Simulation summary

Calculations on the reaction Rh(EtCp)(chd)* → Rh(EtCp)* + chd* on Rh(111) precovered with 7.6 O per nm² (1.57 nm² cell, chd: 1,3-cyclohexadiene) with rev-vdW-DF2 (remark: this method missed its lab check on clean surfaces' barriers; the layer has a lower arrangement that the search missed; counts from the reactant's rearranged layer; the top may be too high, as its layer is in a higher form than the reactant's; the search may have missed a lower arrangement of the layer; any barrier to entering the layer is left out; DFT didn't follow the whole path) yield an Ea,app (from the gas-phase reactant) of -0.35 eV.
Calculations on the reaction O(surface) + 2 HF(g) → 2 F(surface) + H2O(g) on SiO₂(0001) α-quartz surface bearing 9.7 F atoms per square nanometre, after each of 1.4 O atoms per square nanometre was swapped for 2 F atoms (surface unit cell of 1.44 nm²) with HSE06//r2SCAN+rVV10 (remark: not checked against measurements) yield a ΔEr averaged over coverage from 0 to this value of -0.65 eV and a coverage-averaged reaction energy, 0.7 nm⁻² → this coverage of -0.69 eV.
Calculations on a pair made of substitutional silicon on the zirconium site and substitutional aluminum on the zirconium site in monoclinic O₂Zr in P2₁/c (charge 0, spin 1/2, about C1 symmetry, nucleus: O with 1 O at 2.12 Å and 3 Zr at 2.16 to 2.22 Å, with the most spin) with HSE (remark: a lower, rearranged state exists) yield a net p-electron spin within the atom's projector augmented-wave sphere of 0.488 electrons.
Calculations on BCl₃ adsorbed on the graphite(0001) surface (adsorbed as the whole molecule, 0.77 per square nanometre) with r2SCAN+rVV10 yield a slab deformation energy of 0.00 eV, a deformation energy of the adsorbate of 0.00 eV, an interaction energy (E_int) of the distorted fragments, adsorbate and surface of -0.42 eV, a dispersion component of the adsorption energy from the nonlocal correlation functional of -0.29 eV, a ΔZPVE upon adsorption of 0.01 eV and a highest adsorbate harmonic frequency of 943 1/cm.
With LAK on r2SCAN geometries, we obtain for a Ga atom (bonded to 4 O; 3.27 Å from the defect) at an O vacancy (charge +2; the missing O was bonded to 2 In and 2 Ga; nearest metals Ga at 2.1 Å, In at 2.3 Å, Ga at 2.4 Å, In at 2.7 Å and Ga at 3.3 Å) in In-Ga-Zn oxide (amorphous, 2:3:1 metal atomic ratio) (remark: such values missed their lab check; a learned potential made the glass; the sign means little, as η is near 1) a C_Q(⁷¹Ga) of 18.1 MHz.
With r2SCAN on HSE06 geometries, we obtain for O on As's site next to Sn on Ga's site in zinc-blende GaAs in F-43m (charge +1, spin 1/2, about C3v symmetry, nucleus: Ga with 1 O at 2.03 Å and 3 As at 2.44 to 2.51 Å, 3.82 Å from the atom with the most spin, mean of 3 alike) (remark: this charge is never the stable one; the isotropic part lacks core polarization; in a test radical the isotropic part was over 25% off the all-electron value) an isotropic hyperfine parameter a(⁶⁹Ga) of -5.58 MHz and a dipolar hyperfine coupling T(⁶⁹Ga) (A∥ = A_iso + 2T) of 1.88 MHz.
Calculations on a C atom (in C3H8N; bonded to 3 H and C) of reacted Zr(NEtMe)4 (split into C9H24N3Zr (on Mo and O) and C3H8N (on Mo)) on O(2×1)/Mo(110) with threefold-hollow adsorption at θ_O = 0.5 (coverage = 0.55/nm2) with PBEsol ΔSCF on r2SCAN+rVV10 geometries (remark: its lab check passed, but had no case like this; other products may be lower) yield a BE(C 1s) relative to the Fermi edge with single-line experimental calibration of 284.69 eV.
Calculations on an extra Re atom in amorphous Ir45Ta55 (relaxed from the largest voids, mean over sites) with RPBE on r2SCAN geometries (remark: the same calculation in r2SCAN missed its lab check; a learned potential made the glass; single hops understate the barrier to diffusion) yield a lowest barrier for a single hop of 1.49 eV.
Calculations on an O atom (bonded to 4 Zn at 1.94 to 2.01 Å) in amorphous In-Zn oxide (In:Zn = 1:2) (defect-free, quenched sample 5) with HSE06 on r2SCAN geometries (remark: such values missed their lab check; a learned potential made the glass) yield a ¹⁷O C_Q of 2.13 MHz.
Calculations on the reaction Cu(P(CH3)3)(Cp)* + H* → Cu(P(CH3)3)* + CpH* on Al-terminated θ-CuAl2(001) precovered with 16.4 H per nm² (1.83 nm² surface supercell) with optB88-vdW//rev-vdW-DF2 (remark: the same calculation in rev-vdW-DF2 missed its lab check on clean surfaces' barriers; the barrier may be too high, as the path starts above the reactants' lowest state; the surface itself rearranges; the layer rearranges into a higher form than its reference, and a lower one may exist; may include a further rebuilding of the surface; DFT didn't follow the whole path; the clean surface's cell may differ in width; the clean surface's value is doubtful; it binds differently on the clean surface) yield a difference in gas-referenced transition-state energy between the covered and clean surfaces (covered − clean) of 1.55 eV.
With HSE, we obtain for O vacancy with added H near the amorphous La₂O₃/amorphous SiO₂ interface (distance from interface 1 into the amorphous La₂O₃: 3.1 Å) (remark: one site in one model) a net magnetic moment (spin only) in charge state +1 of 0.00 μ_B, a length of the shortest bond formed by the H atom, with La, charge state +1 of 2.355 Å and an IAO-based partial atomic charge on H at total charge +1 of -0.32 e.
With RPBE//r2SCAN+rVV10, we obtain for the removal of one surface atom as Si(g) on initially bare 4H-SiC(11-20), after adsorbing 7.5 S per nm² (1.07 nm² cell) (remark: not checked against measurements; an upper bound) an energy cost of removal at the easiest site found, with any ligands abstracted from the surface of 7.30 eV.
Calculations on vacancy-compensated Ho-doped Pca2₁ Hf₀.₅Zr₀.₅O₂, Ho on 12.5% of cation sites and vacancies on 3.12% of O sites (σ = 0, Hf₁₄Zr₁₄Ho₄O₆₂ SQS (one configuration), monodomain, direction 1 = longest axis, direction 3 = +P defined from the fluorite structure) with r2SCAN+rVV10 (remark: not checked against measurements) yield an elastic tensor component C11 of 339 GPa, an elastic tensor component C22 of 382 GPa, an elastic tensor component C33 of 386 GPa, an elastic tensor component C23 of 133 GPa, an elastic tensor component C13 of 118 GPa and an elastic tensor component C12 of 148 GPa.
Calculations on one P atom on free-standing monolayer 1H-WS2 with one S vacancy in the upper face (where it lands from below) with rev-vdW-DF2 on r2SCAN+rVV10 geometries yield a net spin moment of 1 μ_B.
With HSE, we obtain for Rh on Ga's site in alpha-Ga2O3 in R-3c (remark: less sure for a partly filled d or f shell; the host's gap may be too narrow) a (1+/2+) thermodynamic transition level above the valence band edge of 0.72 eV, a (1+/2+) thermodynamic transition level below the conduction band edge of 3.92 eV, a (0/1+) thermodynamic transition level above the valence band edge of 1.62 eV and a (0/1+) thermodynamic transition level below the conduction band edge of 3.01 eV.
With r²SCAN, we obtain for substitutional lead on the zinc site in OZn (total magnetic moment 1 μB for q = +1 and 0 μB for q = 0) a ΔQ (+1/0) of 1.81 amu^½ Å and a largest single-atom relaxation between charge states +1 and 0 of 0.20 Å.